First-principles data

## orthorhombic bismuth orthovanadate, hole carriers
r²SCAN with spin–orbit coupling results
Seebeck coefficient at 300 K (doping 1e+18 per cm³): 616 μV/K
Seebeck coefficient at 300 K (doping 1e+19 per cm³): 418 μV/K
Seebeck coefficient at 300 K (doping 1e+20 per cm³): 233 μV/K
Seebeck coefficient at 300 K (doping 1e+21 per cm³): 95 μV/K

## Tl2CdGeTe4 [I-42m]
r²SCAN+rVV10 results
isochoric specific heat at 298 K: 0.177 J/(g K)

## Rh2Sn [Pnma]
r2SCAN results
highest phonon frequency: 235 cm-1
mean phonon frequency: 147 cm-1
Debye temperature of the mean phonon frequency: 282 K
widest phonon gap: 0 cm-1
zero point energy: 27.3 meV/atom
isochoric specific heat at 298 K: 0.220 J/(g K)

## Cu3VSe2S2 [Cmm2]
r2SCAN results
mean phonon frequency (Cu): 144 cm-1
mean phonon frequency (V): 310 cm-1
mean phonon frequency (Se): 165 cm-1
mean phonon frequency (S): 286 cm-1